Simulation summary

Compound & System & Method & Remark & Lower limit of log10 of the uptake rate on H-terminated Si(110) over that on SiO2 (400 °C) & Lower limit of log10 of the uptake rate on H-terminated Si(110) over that on SiO2 (500 °C) & Lower limit of log10 of the uptake rate on H-terminated Si(110) over that on SiO2 (600 °C) & Upper limit of log10 of the uptake rate on H-terminated Si(110) over that on SiO2 (400 °C) & Upper limit of log10 of the uptake rate on H-terminated Si(110) over that on SiO2 (500 °C) & Upper limit of log10 of the uptake rate on H-terminated Si(110) over that on SiO2 (600 °C) \\
\hline
Si(110), with one H on each top Si atom versus amorphous SiO2 with 4.1 OH per nm² & initial uptake of SiCl4 with no inhibitor, precursor pressure of 10 Pa & transition-state theory on ωB97M-V//r²SCAN+rVV10 (no better than guessing on published processes) & r2SCAN+rVV10 missed its lab check on sticking probabilities; first steps on ideal surfaces, not a film's selectivity; one patch of a glass that a learned potential made; the limits are for a further step that takes 1 s or no time; the reference surface relaxed to a lower form; the slab has a lower form; this approach missed its lab check on selectivity & -15.6 & -13.5 & -11.9 & -8.5 & -7.3 & -6.4 \\